Calculated properties

| Formula | Symmetry | Case | Method | Calculated lowest direct bandgap [eV] |
|---|---|---|---|---|
| Ga3Al2PAs4 | Cm | (010) surface, 8.0 Å film | HISS+SOC | 2.060 |